CrCoF6 [P-1] / r2SCAN+U / density: 4.03 g/cm^3 / formation energy with respect to competing phases: -1 meV per atom
NbP3 [Pnma] / r²SCAN / E_form: -0.46 eV atom⁻¹